Simulation summary

Formula; Symmetry; Case; Method; Remark; Surface formation energy [J m⁻²]
BaSn5Te6; C2/m; (010) surface, 6.8 Å film; rev-vdW-DF2; doubtful: it includes the strain energy of another functional's geometry; 0.60
tetragonal CuTiZr(100) surface; P4/nmm; 4.6 Å slab; MACE-MPA-0 (machine-learned potential); -; 1.73
tetragonal ScCaSb(100) surface; I4/mmm; 4.5 Å slab; vdW-DF-cx; doubtful: it includes the strain energy of another functional's geometry; 1.16
tetragonal CaBaSb(100) surface; P4/nmm; 9.9 Å slab; LDA; doubtful: it includes the strain energy of another functional's geometry; 0.58
rhombohedral Ni2Co2Fe3(11-20) surface; R3m; 3.7 Å slab; MEAM (force field); -; 2.19
TaCo4Ga3; I4/mmm; (100) surface, 6.1 Å film; HSE06; doubtful: it includes the strain energy of another functional's geometry; 1.69
tetragonal Ag2ScY3(110) surface; P4/mmm; 5.0 Å slab; HSE03; doubtful: it includes the strain energy of another functional's geometry; 0.93
tetragonal AuCuRb2Cl6(100) surface; I4/mmm; 10.5 Å slab; PET-OMat-S (machine-learned potential); -; 0.08